Simulation summary

O2* splitting into 2 O* on Ru(0001) precovered with 1.3 hfac per nm², 1.59 nm² cell, hfac: hexafluoroacetylacetonate by rev-vdW-DF2 (remark: this method missed its lab check on clean surfaces' barriers; any barrier to entering the layer is left out; no saddle was found on the path) -> highest energy on the proposed pathway, relative to the vapour-phase reactant -2.22 eV